DFT results

PBE predicts that Li<sub>2</sub>CdSiSe<sub>4</sub> (#82) has a mean electron mass of 0.27 electron masses. PBE0@PBE gives WMoTe<sub>4</sub> (#51) (uniaxially strained by -1% along [001]) a calculated band gap of 1.83 eV. MACE-MPA-0 (machine-learned potential) gives Sc<sub>3</sub>AlO<sub>6</sub> (#8) a shear modulus (Hill average) of 54.69 GPa, a Young's modulus (Hill average) of 144.7 GPa, a Poisson's ratio (Hill average) of 0.322, a longitudinal speed of sound in a polycrystal of 7.769 km/s, a transverse speed of sound in a polycrystal of 3.978 km/s and an elastic Debye temperature of 573.4 K. PBE gives Cr<sub>3</sub>Mn<sub>3</sub>Zn<sub>2</sub>C<sub>2</sub> (#115) (biaxially strained by -0.75% in the (110) plane) a net moment of 1.08 μB per atom. PBE gives PdPt3Ge2Si2 (Pm) a density of states within about 0.2 eV of the Fermi level of 0.257 states/eV per atom. PBE predicts that Pb<sub>6</sub>S<sub>3</sub>SeTe<sub>2</sub> (#12) has a lowest optical phonon at the zone centre (negative if imaginary) of -26.88 cm⁻¹. PBE gives Hf<sub>2</sub>GeSiO<sub>8</sub> (#115) (under 1.5 GPa pressure) a lattice constant a of 3.389 Å, a lattice constant c of 10.93 Å, a density of 7.751 g/cm³, a mean distance to the nearest neighbour of 1.918 Å and a mean distance from the Ge site to its 4 nearest neighbours of 1.901 Å. PBEsol predicts that In2Ga2N3Sb (Pm) has a density of states within about 0.2 eV of the Fermi level of 0.131 states/eV per atom. LDA gives NaLiTa<sub>2</sub>O<sub>6</sub> (#146) an energy of formation of -3.17 eV per atom. PBEsol predicts that HfZrTi2O8 (Pm) (+3% uniaxial strain along [010]) has a lattice constant a of 5.623 Å, a lattice constant b of 3.453 Å, a lattice constant c of 7.148 Å, a density of 6.326 g/cm³, a mean distance to the nearest neighbour of 1.959 Å and a shortest distance from O to its first shell of neighbours of 1.871 Å. WC predicts that In2SbP (P-4m2) (on the lattice of In2AsP) has a lowest optical phonon at the zone centre (negative if imaginary) of 15.87 cm⁻¹. LDA predicts that wurtzite GaN (#186) (uniaxially strained by +2% along [1-100]) has a lowest optical phonon at the zone centre (negative if imaginary) of 135.5 cm⁻¹. PBEsol predicts that RuNiSi4 (C2/m) has a density of states within about 0.4 eV of the Fermi level of 0.273 states/eV per atom. rev-vdW-DF2 predicts that MoTaSe<sub>4</sub> (#187) has a density of states within about 0.2 eV of the Fermi level of 0.441 states/eV per atom. PBEsol gives CsCrP<sub>2</sub>Se<sub>7</sub> (#5) (+1% strain along [100], no Poisson relaxation) a largest spin moment on one atom of 2.874 μB. MACE-MPA-0 (machine-learned potential) predicts that MgSnO2 (P3m1) (remark: doubtful: it relaxed to a cell whose proportions differ from the given one's by over 8%) has a volume of 17.5 Å³ per atom. r2SCAN+D3(BJ) gives In<sub>2</sub>SeS (#160) an energy of formation of -0.70 eV per atom. PBE0@PBE gives ZrPtS<sub>4</sub> (#10) (uniaxially strained by -1.5% along [010]) a calculated smallest direct gap of 2.388 eV. GFN1-xTB (tight binding) predicts that AlB<sub>3</sub>N<sub>4</sub> (#25) (under 2 GPa pressure) (remark: doubtful) has a hole mass (harmonic mean over directions) of 1.338 m_e. r2SCAN+D3(BJ)+SOC predicts that Ta<sub>3</sub>WC<sub>4</sub> (#221) has a volume of 10.8 Å³ per atom. PBEsol gives NaMgSb (#129) an energy of formation of -0.51 eV per atom. PBEsol gives BaSr2Ti3O9 (P-3m1) (+2% biaxial strain in the (11-20) plane, other dimensions held) (remark: doubtful) an energy relative to the unstrained cell of 12.65 meV/atom. CHGNet 0.3.0+D3(BJ) (machine-learned potential) predicts that AuHO (#39) (-2.4% biaxial (100) strain at constant perpendicular cell length) has an energy relative to the unstrained cell of 4.935 meV/atom and a mean in-plane stress, positive in tension of -3.025 GPa. PET-OMat-S (machine-learned potential) predicts that a freestanding sheet of ZrSSe (remark: without LO-TO splitting) has a top optical phonon of 313 cm⁻¹.